{"formula": "ordered In0.5Ga0.5As", "case": "PKA on the As sublattice, CuAu-ordered zinc blende structure, bonded to 2 Ga and 2 In, 144-atom cell at 0 K, kicked along [1 -0.47 -0.69], 56° from pointing at a bonded neighbour, on a line that passes 1.2 Å from the In atom 4.8 Å ahead, one trajectory after a recoil of 13.1 eV", "xc": "r2SCAN molecular dynamics", "kinetic energy of the primary knock-on atom at 6.9 fs [eV]": 12.49, "kinetic energy of the primary knock-on atom at 8.88 fs [eV]": 12.17, "kinetic energy of the primary knock-on atom at 12.93 fs [eV]": 11.45, "kinetic energy of the primary knock-on atom at 19.25 fs [eV]": 10.44, "kinetic energy of the primary knock-on atom at 28.09 fs [eV]": 9.53, "kinetic energy of the primary knock-on atom at 39.73 fs [eV]": 8.19}